LAK gives a stack of monoclinic HfO2(001) between TiN(111) electrodes (interface (2)) (remark: one small model of the interface; the same calculation in HSE06 failed its lab check) an electron barrier from the Fermi level to the oxide's CBM of 1.05 eV.

PBEsol gives a stack of monoclinic HfO2(010) between W(110) electrodes (interface (2)) (remark: one small model of the interface; the same calculation in HSE06 failed its lab check) an electron barrier from the Fermi level to the oxide's CBM of 1.17 eV.

r2SCAN predicts that a-Al2O3 sandwiched between two TiN(001) electrodes (interface (2)) (remark: one small model of the interface; the same calculation in HSE06 failed its lab check) has an electron barrier from the Fermi level to the oxide's CBM of 0.77 eV.

r2SCAN gives an a-HfO2 dielectric layer contacted on both sides by Pt(111) (interface (2)) (remark: one small model of the interface; the same calculation in HSE06 failed its lab check) an electron barrier from the Fermi level to the oxide's CBM of 2.88 eV.

HSE06 predicts that a TiN(001)/a-Ta2O5/TiN(001) stack with 5.2 additional O atoms per nm² (interface (1)) (remark: one small model of the interface; this method failed its lab check) has an electron barrier from the Fermi level to the oxide's CBM of 1.35 eV.